DFT results

Within r²SCAN, Ra2YIrO6 (Fm-3m) is found to have an average Bader charge of Ra of 1.61 e, an average Bader charge of Y of 2.18 e, an average Bader charge of Ir of 2.02 e and an average Bader charge of O of -1.24 e. CaPtRhO6 (P-31c) was studied in HSE, where its theoretical direct band gap equals 0.49 eV. Within r²SCAN, In2GaSn3 (Cmmm) is found to have a number of 5s electrons per indium atom in filled states of 1.4, an occupied In 5s band center relative to the Fermi level of -4.33 eV, a number of 5p electrons per indium atom in filled states of 1.6, an occupied In 5p band center relative to the Fermi level of -4.04 eV, a number of 4s electrons per gallium atom in filled states of 1.4 and an occupied Ga 4s band center relative to the Fermi level of -5.37 eV. Within r2SCAN+rVV10 shifted to the HSE06 gap, divanadium pentoxide (V2O5) (Pnma) is found to have a static index of refraction (electronic only) of 2.22, a high-frequency relative permittivity of 4.93, a 589 nm refractive index of 2.31, a Δn(λ → ∞) of 0.117, a Δn at 589 nm of 0.126 and an Abbe no. of 17. In experiments on V2O5 (Pmmn), the refractive index is 2.42 and the electronic permittivity is 4. Within r²SCAN, YMgPd4In2 (R-3m) is found to have a V/N of 18.0 Å^3/atom. C7H6OS (P-1) was studied in r2SCAN+rVV10, where its number of 3p electrons per sulfur atom in filled states equals 3.7 and its DOS-weighted average of E − E_VBM over occupied S 3p states equals -3.14 eV. ordered Sr1.5Ca0.5Au3Sn2 (R-3m) was studied in r²SCAN, where its average Bader charge of Sr equals 1.42 e, its average Bader charge of Ca equals 1.39 e, its average Bader charge of Au equals -0.98 e and its average Bader charge of Sn equals 0.06 e. Sr10Cu5WMo4O30 (C2/m) was studied in r²SCAN, where its Mo–O nearest-neighbor distance equals 1.91 Å, its W–O nearest-neighbor distance equals 1.92 Å, its Cu–O nearest-neighbor distance equals 1.95 Å and its Sr–O nearest-neighbor distance equals 2.63 Å. Within r²SCAN, Ba3ZnGe3 (C2/m) is found to have a number of 5p electrons per barium atom in filled states of 6.0, an occupied Ba 5p band center relative to the Fermi level of -14.17 eV, a number of 3d electrons per zinc atom in filled states of 10, an occupied Zn 3d band center relative to the Fermi level of -7.62 eV, a number of 4s electrons per germanium atom in filled states of 1.7 and an occupied Ge 4s band center relative to the Fermi level of -8.22 eV. Within r²SCAN, Pa2Os2In (P4/mbm) is found to have a DOS at E_F with SOC of 0.82 per eV per atom. NiFeTa4O12 (Cmmm) was studied in r2SCAN+U, where its separation of the two highest valence bands in the VBM spin channel equals 0.99 eV. Ca2GaSi3 (Fmmm) was studied in r²SCAN, where its EFG tensor eigenvalue V_zz for Ga equals -0.41 ×10²¹ V/m², its quadrupole asymmetry parameter for gallium equals 0.33, its magnitude of e²qQ/h at the Ga site equals 1.71 MHz and its position of the highest-frequency peak in the gallium NQR spectrum equals 0.869 MHz. Within r²SCAN, ordered Ba0.5Sr0.5 (P6_3/mmc) is found to have a Ba–Sr nearest-neighbor distance of 4.42 Å. Within r2SCAN+U+rVV10, RbYVCl6 (P-31c) is found to have an electron density-of-states effective mass of 11 m_e, a conduction-band effective DOS at 300 K of 9e+20 cm⁻³, a gap to the next-higher conduction band in the same spin channel of 0.00 eV, an opposite-spin CB edge relative to the overall CB minimum of 0.01 eV, a density of states effective mass of holes of 22 m_e and a VB effective density of states at 300 K of 2.7e+21 cm⁻³. C10H14Cl2MnN2O2 (P-1) was studied in r2SCAN+rVV10, where its bulk elastic modulus equals 19 GPa. Y5Cu2Bi (I4/mcm) was studied in r²SCAN, where its Y 4d contribution to N(E_F) in states per eV per Y atom equals 1.12, its Cu 3d contribution to N(E_F) in states per eV per Cu atom equals 0.10, its Bi 6s contribution to N(E_F) in states per eV per Bi atom equals 0.014 and its Bi 6p contribution to N(E_F) in states per eV per Bi atom equals 0.17.